Calculated properties

compound  system  method  remark  overall reaction energy (isolated reactants to isolated products) [eV]  reaction energy before product desorption (relative to isolated reactants) [eV]  ΔE$_{des}$ for removal of both gas-phase products [eV]
amorphous Si$_{3}$N$_{4}$ with NH$_{2}$ and NH surface densities of 4.3 and 4.3 nm⁻²  etch step (*N)SiF3 + HF(g) + H2O(g) → *NH + H2O(g) + SiF4(g) (HF breaking the last Si-N back bond, with H2O as the proton's relay; once the site has reacted with 2 HF), at the silicon atom originally bound to fluorine at 1.58, 1.58 and 1.58 Å and to nitrogen at 1.67 Å, with the 1.67 Å bond being cleaved, 1.16 nm² slab model  rev-vdW-DF2//r2SCAN+rVV10  not checked against measurements; its edge-sharing tetrahedra may be unusually reactive; one patch of a glass that a learned potential made; one site of one small amorphous model; the surface is metastable, as it has a lower form  -0.11  -0.87  0.76